{"compound": "CdZnSe₂(112̄0) surface", "space_group": "P3m1, no. 156", "system": "6.2-Å-thick slab", "method": "r2SCAN", "average distance from each atom to its closest neighbor [Å]": 2.460, "film thickness t from the outermost nuclear positions [Å]": 4.644, "closest atom–atom distance [Å]": 2.377}